DFT results

PBE run on Ta6PdNi6Ga16 intermetallic (Fm-3m, no. 225) finished: heat of formation = -0.2 eV per atom
optB88-vdW run on WTiSe2Te2 (P3m1, no. 156) finished: heat of formation = -0.5 eV per atom
LAK run on Cr2In (I4/mmm) finished: heat of formation = 0.7 eV per atom
PBEsol run on W2PtAl5 intermetallic (P4/mmm, no. 123) finished: heat of formation = -0.1 eV per atom
SevenNet-l3i5 (machine-learned potential) run on CuLaNb2O7 (I-4m2) finished: heat of formation = -2.5 eV per atom
LDA run on Sn4SeTe3 (C2/m, no. 12) finished: heat of formation = -0.3 eV per atom
PBEsol run on cadmium zinc phosphide (CdZnP4) (F222, no. 22) (remark: doubtful: it includes the strain energy of another functional's geometry) finished: heat of formation = -0.1 eV per atom
MACE-MPA-0 (machine-learned potential) run on RhCo3 intermetallic (Pmm2, no. 25) finished: heat of formation = 0.0 eV per atom
r2SCAN run on γ′-Fe4C (Pm-3m, no. 221), FM ordering (remark: doubtful: it includes the strain energy of another functional's geometry) finished: heat of formation = 0.2 eV per atom
SevenNet-l3i5 (machine-learned potential) run on AgSiF6 (P-1) finished: heat of formation = -2.4 eV per atom
PBE+D3(BJ) run on SnGeSi2O8 (C2, no. 5) finished: heat of formation = -2.0 eV per atom
rSCAN run on TiSiC2 (P3m1, no. 156) (remark: doubtful: it includes the strain energy of another functional's geometry) finished: heat of formation = -0.3 eV per atom
PBE run on L12-ordered Fe3Pt finished: heat of formation = -0.1 eV per atom
PBEsol+D3 run on As4P3Cl3 (Pc, no. 7) (remark: doubtful: it includes the strain energy of another functional's geometry) finished: heat of formation = -0.1 eV per atom
PBE run on Er3Mn4Al4 (Immm) finished: heat of formation = -0.2 eV per atom
PBEsol run on MnP-type NiSi (remark: doubtful: it includes the strain energy of another functional's geometry) finished: heat of formation = -0.6 eV per atom; vs experiment: formation enthalpy = -85.9 kJ/mol, or -0.445 eV/atom